We ran rVV10 on C6H18I2N2Pd (C2/m) and found that its volume is 11.4 Å³ per atom. We ran SevenNet-0 (machine-learned potential) on HfFeIr6 (Fm-3m) (remark: not the ground state) and found that its bulk modulus is 307 GPa. We ran LDA+U on Mg2HgSe2Te (Cm) and found that its volume is 28.3 Å³ per atom. When sillenite-type Bi12TiO20 is calculated with r2SCAN+rVV10, the calculated smallest direct gap is 3.257 eV. We ran r2SCAN+rVV10 on Pb4H8N2S2 (C2/c) and found that its mean distance from the Pb site to its 2 nearest neighbours is 2.151 Å. When Hf5Se4 (I4/m) is calculated with PBEsol, the volume is 20.5 Å³ per atom. When NbW5Mo (Fmm2) (+2% biaxial strain in the (010) plane, other dimensions held) is calculated with HSE03, the density of states within about 0.2 eV of the Fermi level is 0.361 states/eV per atom. When CeMn3B2 (P6/mmm) is calculated with PBEsol, the formation energy is -0.34 eV per atom. We ran PBEsol on Gd2TaNbO8 (P2) and found that its volume is 12.4 Å³ per atom. When O (P42/mnm) is calculated with LDA, the volume is 14.9 Å³ per atom. When Zn2Hg2S3Te (R3m) is calculated with HSE06, the calculated smallest direct gap is 0.530 eV. When SrRuTeO6 (P-31c) is calculated with N12, the formation energy is -1.53 eV per atom.